Computed values

formula  case  functional  remark  result
(10-14) facet of NiCl2  reaction Ni(py)* + 2 Cl* → Ni vacancy + NiCl2(py)(g) (py = pyridine) at a top Ni atom (originally bonded to 5 Cl), 1.44 nm² slab cell  HSE06-D3(BJ)//r2SCAN+rVV10  not checked against measurements  E_des of the etch product 3.21 eV
pseudomorphic Cu film on the bare TaC(100) surface  -  PBEsol  the same calculation in r2SCAN+rVV10 missed its lab check on wetting  energy per atom to add ML 1, referenced to strain-free bulk metal (negative if wetting) 0.70 eV; formation energy per atom of monolayer 2 relative to the unstrained bulk metal -0.19 eV; formation energy per atom of monolayer 3 relative to the unstrained bulk metal 0.17 eV; change in surface energy on adding the first monolayer, relative to the bulk metal 1.13 J m-2; adsorption energy per atom of the first monolayer, free-atom reference (positive = exothermic) 3.38 eV